{"compound": "RbSc5Te2Se6", "space_group": "Cm, no. 8", "method": "SOGGA", "remark": "doubtful: it includes the strain energy of another functional's geometry", "ΔE_mix vs. C2/m RbSc5Te8 and C2/m RbSc5Se8 [meV per atom]": 11.38}